Computed values

HSE06 gives a (001)-oriented In2MgRh surface [Cmcm] (thickness t = 8.4 Å) (remark: doubtful: it includes the strain energy of another functional's geometry) a surface energy per unit area of 1.0 J/m2.

HSE06 gives Cd substituting for Ir in IrSn [P-3m1] (1 in 18) an energy of substitution of 0.6 eV.

MACE-MPA-0 (machine-learned potential) gives GeNi2Y [P63/mmc] (remark: without LO-TO splitting) an ω_max(Γ) of 241 cm⁻¹.

r2SCAN predicts that a (100)-oriented HgS3Zn2 surface [Imm2] (thickness t = 3.9 Å) has an electron affinity χ of 3.7 eV.

PBEsol predicts that a (010)-oriented CdPbSnTe3 surface [Imm2] (thickness t = 6.3 Å) has a surface energy per unit area of 0.2 J/m2.

revTPSS gives a (100)-oriented AgFRaS surface [P4/nmm] (thickness t = 8.6 Å) an ionization potential of 4.0 eV.

PBEsol gives a neutral Mn antisite on the Te site in CuMnTe2 [P-4m2] (32-site supercell) an average DOS within approximately ±0.4 eV of the Fermi level of 0.500 states/eV per atom, a spin polarisation near the Fermi level of 40.33 %, a net spin magnetisation per cell of 38.37 Bohr magnetons and a maximum site-projected spin moment of 4.213 Bohr magnetons.

MS0 gives Nb7Ru [I4/mmm] an average DOS within approximately ±0.4 eV of the Fermi level of 0.868 states/eV per atom.